Simulation summary

Formula; Space group; Case; Theory; Remark; Result
PdAu2Sn4 (010) surface; C2/m; 6.3 Å film; GGA-PBEsol; -; vacuum work function 4.41 eV
Zr2TiN2 (010) surface; C2/m; 6.9 Å film; r²SCAN+SOC; -; DOS within ~0.2 eV of EF 0.503 states/eV per atom
Y2Ge3; C2/m; -; vdW-DF-cx; -; DOS within ~0.4 eV of EF 0.378 states/eV per atom
Sc2RuZn2 (101) surface; I4/mmm; 9.4 Å film; r²SCAN+SOC; -; vacuum work function 3.21 eV
In5Cl3I2 (100) surface; C2/m; 19.0 Å film; GGA-PBEsol; -; surface formation energy 0.03 J m⁻²
Y9Al3N2; P-3m1; neutral Al-on-Y antisite (13-fold site), 28-atom cell; vdW-DF3-opt1; -; DOS within ~0.4 eV of EF 0.660 states/eV per atom
LaPdAuIn (11-20) surface; R3m; 7.1 Å film; GGA-PBEsol; -; surface formation energy 1.00 J m⁻²
RbK5AsBi; P-6m2; -; HSE; -; ΔEf -0.36 eV atom⁻¹
Ti2Si; I4/mcm; -; HSE; doubtful: it includes the strain energy of another functional's geometry; ΔEf -0.74 eV atom⁻¹
TaO2; I41/a; -; r²SCAN; -; cell volume per atom 11.7 Å³ per atom
TiMnO4; P2/c; -; SevenNet-0 (machine-learned potential); not the ground state; cell volume per atom 10.1 Å³ per atom
Zn6S5Se; P31m; -; HSE; -; "computed largest energy gap near the Fermi level 3.239 eV; computed gap between the highest occupied and lowest unoccupied levels 3.239 eV"
Ta5Mo2; I4/mmm; (100) surface, 4.8 Å film; r²SCAN+SOC; doubtful; DOS within ~0.2 eV of EF 0.919 states/eV per atom
CrMnRuSb; F-43m; neutral Mn vacancy, 32-atom cell, from the pure elements; MACE-MPA-0 (machine-learned potential); -; formation energy 1.25 eV
PtNi5; P4/mmm; (101) surface, 12.5 Å film; r²SCAN+rVV10; -; magnetic moment 0.71 μ_B/atom
Sr2ScBiO6 (11-20) surface; R-3; 8.7 Å film; HSE; -; surface formation energy 1.12 J m⁻²
AuSb2F12; P-1; neutral F vacancy (site 2 of 6), 30-atom cell; r²SCAN+D3(BJ); -; largest displacement of a host atom 1.996 Å
Sr4BiBr5; C2/m; neutral H interstitial, 30-atom cell, from the pure elements; GGA-PBEsol; doubtful; formation energy 0.84 eV
KGeH3; Pmn21; neutral K vacancy, 40-atom cell; DFT-LDA; -; "computed largest energy gap near the Fermi level 2.170 eV; computed gap between the highest occupied and lowest unoccupied levels 0.000 eV"
K2Li2PbO4; C2/m; neutral F interstitial, 27-atom cell, from the pure elements; r²SCAN; -; formation energy -0.77 eV
Ca2ZnSi2O7; P-421m; Al substituting for Zn, 1 in 4; GGA-PBEsol; -; "computed largest energy gap near the Fermi level 4.035 eV; computed gap between the highest occupied and lowest unoccupied levels 0.000 eV"
TaSn3S4Se4; Pm; substitutional Cl on the Se site (site 1 of 3), 1 in 8; r²SCAN+D3(BJ); -; DOS within ~0.4 eV of EF 0.258 states/eV per atom
Sc3InAl2N6; Pmmm; neutral Sc antisite on the In site, 48-atom cell, from the pure elements; r²SCAN; -; formation energy -4.80 eV
CsRb3Ca2H8; Amm2; -; MACE-MPA-0+D3(BJ) (machine-learned potential); -; cell volume per atom 20.9 Å³ per atom
Hf5Te8; C2/m; substitutional Br on the Te site (site 1 of 3), 1 in 16; r²SCAN; -; DOS within ~0.4 eV of EF 0.470 states/eV per atom
TaNbCu3Al3; P4mm; -; HSE; -; DOS within ~0.4 eV of EF 0.402 states/eV per atom
BaCuSi (100) surface; P4/nmm; 8.3 Å film; GGA-PBEsol; -; surface formation energy 0.79 J m⁻²
RuCrO4 (010) surface; Cmmm; 9.6 Å film; optB86b-vdW; doubtful: it includes the strain energy of another functional's geometry; surface formation energy 1.18 J m⁻²
Nb4MoCN4; P3m1; substitutional Hf on the Nb site (site 2 of 4), 1 in 16; GGA-PBEsol; -; DOS within ~0.4 eV of EF 0.230 states/eV per atom
Au8In3; C2/m; substitutional Sn on the In site (next to 11 Au and 1 In), 1 in 9; HSE; -; DOS within ~0.4 eV of EF 0.243 states/eV per atom
La2TiIr4Ge3; C222; -; r²SCAN; -; "lattice parameter a 5.929 Å; length of lattice vector b 5.930 Å; unit-cell parameter c 10.70 Å"
RbBeF3; P212121; (001) surface, 12.5 Å film; HSEsol; -; EA 0.49 eV